Simulation summary

α-cristobalite SiO2(101) with 4.9 single silanols per nm², O atom (in C2H8GaHfO3; bonded to H, Hf and Ga) of the adsorbed product of the step Hf-O-H* + GaMe3 → Hf-O-GaMe2* + CH4 (earlier: HfCl4 binds at O-H and loses Cl as HCl, then H2O replaces the grafted group's Cl with OH, releasing HCl (three times)), coverage 0.61 per nm² | PBEsol ΔSCF on r2SCAN+rVV10 geometries (remark: its lab check passed, but had no case like this; the product may have lower forms) | O 1s core ionization energy (relative to the vacuum level of the surface with no adsorbate, calibrated using one experimental peak): 538.26 eV | O 1s chemical shift referenced to the substrate's own O 1s line: 0.32 eV
hydroxylated α-Al2O3(0001) surface with 15.3 bridging OH groups per nm², O atom (in C5HF6O2, which has no bond to the surface; bonded to C; accepting an H bond from O; one of 2 alike) of reacted hexafluoroacetylacetone (enol) (split into C5HF6O2 (with no bond to the surface) and H (on O)), surface concentration Γ = 0.73 nm⁻² | HSE06 ΔSCF on r2SCAN+rVV10 geometries (remark: its lab check passed, but had no case like this; other products may be lower) | O 1s core ionization energy (relative to the vacuum level of the surface with no adsorbate, calibrated using one experimental peak): 535.74 eV | O 1s chemical shift referenced to the substrate's own O 1s line: 1.59 eV